Computed values

We ran PET-MAD corrected by r²SCAN, by classical dynamics on CaSrLi2N2 (P2_1/m, no. 11) (element: Li, temperature: 600, vacancies: 2) (remark: perhaps an upper limit) and found that its log10 of Li's tracer diffusion coefficient (or its upper limit) at 600 K with 2% of its sites empty, in dynamics under a potential corrected by DFT is -5.43 cm²/s.